## gallium(III) nitride (GaN), Ag substituting for Ga, charge -1, spin 1/2, about C3v symmetry, nucleus: N with 3 Ga at 1.88 to 1.90 Å and 1 Ag at 2.20 Å, 3.53 Å from the atom with the most spin, mean of 3 alike
HSE06 hybrid DFT results
net p spin on the atom (in its PAW sphere): 0.043 electrons

## extra Ni atom in amorphous SiOₓ with x = 1.75, E$_F$ at midgap
r2SCAN+rVV10 on r2SCAN geometries results
remark: not checked against measurements; the glass is a bond-switching model
most stable charge state: 0.00 e

## gaseous Mg(OAc), name: (acetato)magnesium
binary-encounter-Bethe (BEB) theory on Hartree-Fock orbitals with an ωB97M-V threshold results
remark: this method missed its lab check
peak total electron-impact ionization cross section: 9.45 Å²

## niobium disilicide (NbSi$_2$) (space group P6$_2$22, #180), isolated 0.79 nm thick (10$\bar{1}$0) slab, 11 atomic layers, symmetric Si termination, as-cut d$_{12}$ = 0.66 Å to the subsurface Si layer
RPBE on rescaled r2SCAN geometries results
remark: not checked against measurements
excess energy over the bulk crystal (0 K, surplus atoms referred to diamond Si): 0.406 eV/atom
excess energy per nominal surface area (0 K, surplus atoms referred to diamond Si): 1.72 J/m²

## gallium(III) phosphide (GaP), B interstitial defect
r2SCAN meta-GGA results
remark: may be far off, from a poor partition
Bader charge of the B atom (defect charge +3): 0.41 e
Bader charge of the B atom (defect charge +1): 0.18 e
Bader charge of the B atom (defect charge 0): -0.08 e
Bader charge of the B atom (defect charge -1): 0.12 e

## C on O's site with added H near the interface of amorphous Al2O3 on β-Ga2O3(-201), 0.8 Å into the β-Ga2O3 from interface 1
r2SCAN meta-GGA results
remark: one site in one model; the defect moves or rebonds away from this site; the passivant doesn't stay bonded at the defect; an unsure charge correction; not checked against measurements
binding energy (positive if bound) relative to a free H atom (Fermi level at the VBM of β-Ga2O3): 4.08 eV

## 4H-SiC (space group P63mc), C on Si's site next to a vacancy of Si, on the hexagonal site of Si and the quasi-cubic site of Si, net spin 2 μB at charge -2 and 1 μB at charge -3
r2SCAN meta-GGA results
remark: the spin is unsure; this method missed its lab check
transition level above valence band (-2/-3): 2.43 eV
transition level below conduction band (-2/-3): 0.18 eV

## gaseous SnH2(CF3), name: dihydrido(trifluoromethyl)tin
binary-encounter-Bethe (BEB) theory on Hartree-Fock orbitals with an ωB97M-V threshold results
remark: this method missed its lab check
peak total electron-impact ionization cross section: 8.36 Å²

## HCOOH* → HCOO* + H* on Ru(0001) with 3.1 nm⁻² of preadsorbed N,N'-dimethylacetamidinate, 1.59 nm² cell, Me-amd: N,N'-dimethylacetamidinate
harmonic transition-state theory on optB88-vdW//rev-vdW-DF2 results
remark: the same calculation in rev-vdW-DF2 missed its lab check on clean surfaces' barriers; any barrier to entering the layer is left out
log10 of the reaction probability per collision from the gas (300 °C, if the layer doesn't block it): -0.1

## W substituted at Ni sites of the NiAl(110)/wurtzite AlN(000$\bar{1}$) coincidence interface, N-terminated on the AlN side, solute coverage 1 atom per 0.93 nm², 8:11 coincidence cell, 12.4° rotation, AlN strained 3.7% and -2.7%
DFT (PBEsol) results
remark: the same calculation in r2SCAN missed its lab check; an idealized interface, with no sites tried inside the AlN; the conductor would break within itself first
Rice-Wang change in the work of separation per solute atom (negative if embrittling) (solute on the NiAl fracture surface): -0.46 eV

## amorphous Ga-Zn oxide (Ga:Zn = 5:1), O atom (neighbours Ga at 1.89 Å (which has 4 O), Ga at 1.92 Å (5 O), Zn at 1.92 Å (4 O); H at 2.25 Å; 2.25 Å from the defect) at interstitial H (charge -1; as H on metal; nearest metals Ga at 1.6 Å, Ga at 1.7 Å, Ga at 2.8 Å, Ga at 3.0 Å and Ga at 3.1 Å)
r2SCAN meta-GGA results
remark: not checked against measurements; a learned potential made the glass; usually not the lowest form at this charge; without the cell's charged background, about 0.2 eV higher per unit of positive charge; with the core hole its sign may differ
initial-state O 1s binding-energy shift (relative to its element's mean in the defect-free film): -0.79 eV
initial-state O 1s binding-energy shift (relative to the same atom without the defect): -0.66 eV

## CH$_3$OH* → CH$_2$OH* + H* on Rh(111) with 2.5 nm⁻² of preadsorbed N,N'-dimethylacetamidinate, 1.57 nm² cell, Me-amd: N,N'-dimethylacetamidinate
r2SCAN+rVV10//rev-vdW-DF2 results
remark: the same calculation in rev-vdW-DF2 missed its lab check on clean surfaces' barriers; the slab's lower magnetic state isn't used
activation barrier from the adsorbed reactant: 0.76 eV
reverse activation barrier from the separately adsorbed products: 0.97 eV

## O on B's site beside O on N's site in free-standing monolayer h-BN
r2SCAN+rVV10 + SOC results
remark: the same atoms are lower as another defect; such values missed their lab check
transition level above valence band (+1/0): -0.41 eV
transition level relative to the vacuum level (+1/0): -6.45 eV
transition level above valence band (0/-1): 4.10 eV
transition level relative to the vacuum level (0/-1): -1.94 eV

## gas-phase dissociation Co(vtms)(CO)2(NO) → Co(vtms)(CO)(NO) + CO, vtms: vinyltrimethylsilane
B2GP-PLYP-D3(BJ)//ωB97X-D3(BJ) results
remark: not checked against measurements
bond dissociation energy at 0 K: 1.30 eV

## a single Ni adatom at an A step (with a square microfacet) of Cu(111)
DFT (PBEsol) results
remark: the same calculation in r2SCAN+rVV10 missed its lab check on barriers
hopping barrier on the upper terrace: 0.067 eV
hopping barrier along the step's foot: 0.474 eV
barrier for descending the step by a hop, from its upper edge: 0.869 eV
Ehrlich-Schwoebel barrier by a hop (descent saddle less terrace saddle): 0.781 eV
barrier for descending the step by exchange, from its upper edge: 0.275 eV
Ehrlich-Schwoebel barrier by exchange (descent saddle less terrace saddle): 0.186 eV

## amorphous phase of In-Ga-Zn-O with 10:1:1 cation stoichiometry, O atom (bonded to 3 In and 1 Zn; 3.51 Å from the defect) at an O vacancy with one H 3.1 Å away (charge -1; as H on metal; the missing O was bonded to 4 In; the metals nearest to the vacant site are In at 1.7 Å, In at 1.9 Å, In at 2.2 Å, In at 3.1 Å and In at 3.7 Å)
LAK on r2SCAN geometries results
remark: such values missed their lab check; a learned potential made the glass; it may ionize in a larger cell; metals trap two of the electrons, and in HSE06 such forms are almost never as stable as charge +1
quadrupole coupling C_Q of ¹⁷O: 3.08 MHz

## the aqueous cleavage of the Al-O bond of AlCl2(H2O)-OAl(OH)2(H2O) (a cluster model of Al2O3) by HCl, 3 further explicit waters, etchant at 1 mol/L, its parts already together, a path on which the metal first binds the new group
ωB97M-V/SMD//B3LYP-D4 results
remark: this method missed its lab check; the change with temperature is unreliable; the metal has fewer neighbors than in many solids, so may react far more easily than its film; the metal may hold too few waters; ωB97M-V's barriers on metals are below measured ones; forms with a further bridge, which can be much lower, were left out
Gibbs energy barrier at 80 °C (largest rise from the reactants or any minimum reached first): 61.0 kJ/mol
log10 of the Eyring rate per bond in s⁻¹ (80 °C, 1 mol/L of preassociated etchant): 3.9

## polar orthorhombic (Pca21) Hf0.5Zr0.5O2 with N on 3.12% of the anion sites and compensating vacancies on 1.56% of the O sites, (111) film at -2% biaxial strain, one quasi-random Hf16Zr16O61N2 cell
r2SCAN+rVV10 results
mean Bader charge of Hf: 2.71 e
mean Bader charge of Zr: 2.67 e
mean Bader charge of O: -1.36 e
mean Bader charge of N: -1.71 e

## oxygen vacancy near the a-SiO$_2$/a-InGaZnO$_4$ interface, z = 2.2 Å into amorphous InGaZnO$_4$, with z = 0 at interface 2
TASK results
remark: one site in one model; a metastable level in HSE06; the glass itself may hold the carrier; includes a wider rearrangement of the stack; an unsure charge correction; a lower structure may be missing; the same calculation in HSE06 missed its lab check
transition level above valence band of amorphous InGaZnO4 (+2/+1): 2.45 eV

## α-cristobalite SiO2(101) with 4.9 single silanols per nm², band of the O-H stretch of weakly hydrogen-bonded OH bonded to Si (the lower in wavenumber of 2 such; 2 modes per cell) at the reacting site before the step O-SiMe3* + Si2Cl6 → O-Si(SiCl3)Cl2* + SiMe3Cl (earlier: SiMe3(NMe2) binds at O-H and loses NMe2 as HNMe2; SiCl3 = trichlorosilyl), 1.6 nm² cell
DFT (PBEsol) results
remark: not checked against measurements; rough, from few k-points
infrared intensity (per cell, summed over both in-plane directions): 1100 km/mol

## bimolecular gas-phase exchange NbHCl$_4$ + SiH$_4$ → NbH$_2$Cl$_3$ + SiH$_3$Cl
ωB97M-V//ωB97X-D3(BJ) results
remark: not checked against measurements
reaction enthalpy at 298 K: 35.9 kJ/mol
Gibbs energy of reaction at 100 °C and 1 bar: 24.8 kJ/mol
Gibbs energy of reaction at 200 °C and 1 bar: 21.9 kJ/mol
Gibbs energy of reaction at 300 °C and 1 bar: 19.0 kJ/mol
Gibbs energy of reaction at 400 °C and 1 bar: 16.1 kJ/mol

## bare, unpassivated (001) surface of the monoclinic polymorph of HfO$_2$, C atom (bonded to 2 H, C and Ga; one of 2 alike) of intact adsorbed GaEt3, surface concentration Γ = 0.95 nm⁻²
r2SCAN ΔSCF on r2SCAN+rVV10 geometries results
remark: not checked against measurements; the surface is metastable, as it has a lower form
core-level C 1s binding-energy shift (relative to C bonded to 2 H, C and Ga in gaseous GaEt3): -0.59 eV
initial-state part of the C 1s shift (relative to C bonded to 2 H, C and Ga in gaseous GaEt3): 0.49 eV
final-state (screening) part of the C 1s shift (relative to C bonded to 2 H, C and Ga in gaseous GaEt3): -1.08 eV

## nickel substituted on a Ti site at the CSL interface between C54-type TiSi$_2$(001) and Si-terminated 3C-SiC(111), one solute atom per 0.59 nm², matched at 3:7 surface cells, rotated by 10.7°, SiC strained by 1.6% and 1%, with a the shortest axis and c the longest
r2SCAN meta-GGA results
remark: not checked against measurements; an idealized interface, with no sites tried inside the SiC
segregation energy from a substitutional site in bulk TiSi2 (negative if bound) (most stable site): -1.70 eV

## amorphous In-Zn-O with In:Zn = 2:1, Zn atom (neighbours O at 1.99, 2.00 and 2.02 Å; H at 1.67 Å; nearest metal Zn at 3.02 Å; 1.67 Å from the defect) at interstitial H (charge -1; as H on metal; nearest metals Zn at 1.7 Å, In at 2.0 Å, Zn at 2.5 Å, In at 3.1 Å and In at 3.3 Å)
r2SCAN ΔSCF results
remark: not checked against measurements; a learned potential made the glass; usually not the lowest form at this charge; includes a lasting rearrangement of the glass; without the cell's charged background, about 0.2 eV higher per unit of positive charge
core-level Zn 2p binding-energy shift (relative to its element's mean in the defect-free film): 0.02 eV

## alpha-aluminium oxide, Mg–C complex (Mg$_{Al}$–C$_{Al}$), lowest-energy configuration for each charge state
r2SCAN meta-GGA results
remark: not checked against measurements
transition level above valence band (0/-1): 4.25 eV
pressure coefficient of the transition level's height above the valence band (0/-1): -10 meV/GPa
pressure coefficient of the transition level's depth below the conduction band (0/-1): 60 meV/GPa

## RuO$_2$(110)-supported Sb_2 cluster (bare support), lowest-energy isomer identified, without surface reaction
RPBE results
remark: the same calculation in r2SCAN+rVV10 missed its lab check; the slab's magnetism may be an artefact; a cluster changed between flat and heaped in this method
binding energy per atom against isolated adatoms (positive if bound): 0.49 eV
energy to detach one atom as an isolated adatom: 0.98 eV
binding energy per atom against free atoms (positive if bound): 2.52 eV

## H at an interstitial site in amorphous In-Y oxide (In:Y = 5:1 at. ratio), E$_F$ − E$_{CBM}$ = 0, Δμ = 0 with respect to ½H$_2$
DD-PBE0 results
remark: a learned potential made the glass; not checked against measurements
standard deviation over sites of the formation energy (charge +1): 0.26 eV
standard deviation over sites of the formation energy (charge -1, counting only the hydride at -1): 0.36 eV

## HI* dissociation to H* + I* on I-precovered (6.5 nm⁻²) Si-terminated TaSi$_2$(10$\bar{1}$2), 1.53 nm² surface supercell
harmonic transition-state theory on rev-vdW-DF2 results
remark: this method missed its lab check on clean surfaces' barriers; the surface itself rearranges; the barrier may be too high, as the path starts above the reactants' lowest state; the layer rearranges into a higher form than its reference, and a lower one may exist; the search may have missed a lower arrangement of the layer
log10 of the backward rate constant in s⁻¹ (300 °C, per site at unit coverages): 5.1

## HfZrO4 (space group Pc), C on O's site next to interstitial H, on the O site with 2 Hf + 2 Zr neighbours at a mean 2.19 Å, net spin 1 μB at charge -2 and 0 μB at charge -3, in a metastable form at charge -2
HSE06 hybrid DFT results
remark: one charge is never the lowest (negative U); the host also self-traps holes; such values missed their lab check
emission width at 0 K (hole capture at charge -3): 0.49 eV

## an As dangling bond (backed by two Ga) near the interface of Al2O3 on As-terminated GaAs(001), 0.7 Å into the GaAs from interface 1, the upper As-terminated (001) face of GaAs against Al2O3, total charge 0, reaction: As-H + H′2 → As-H′ + HH′
r2SCAN meta-GGA results
remark: one path at one site in one model; an end point may not be fully relaxed; more than one step, with one saddle converged; the path dips below its end; only H's modes are counted, with one too many at the saddle; not checked against measurements
zero-point correction to the forward barrier (with hydrogen): -0.142 eV
zero-point correction to the forward barrier (with deuterium): -0.101 eV
zero-point correction to the reverse barrier (with hydrogen): -0.139 eV
zero-point correction to the reverse barrier (with deuterium): -0.099 eV
zero-point correction to the reaction energy (with hydrogen): -0.003 eV
zero-point correction to the reaction energy (with deuterium): -0.002 eV

## GaAs(110) slab with 8.9 HBr per nm² adsorbed on its originally bare surface, removal of one surface atom as GaBr3(g), surface unit cell of 1.35 nm²
rev-vdW-DF2//r2SCAN+rVV10 results
remark: not checked against measurements; a rebuilt layer, which a real surface needn't reach; an upper bound
removal energy (at the easiest site found, with any ligands taken from the surface): 0.98 eV

## clean silicon (100) surface with buckled Si-Si dimers and p(2×2) periodicity, etch step COF2(g) → COF (on 2 Si) + F (on 1 Si) (COF2 breaking its C-F bond), surface unit cell of 1.18 nm²
HSE06-D3(BJ)//r2SCAN+rVV10 results
remark: not checked against measurements; the adsorbed state is a chemically bound adduct; the path starts from an adduct
adsorption energy before reaction (negative if bound): -1.38 eV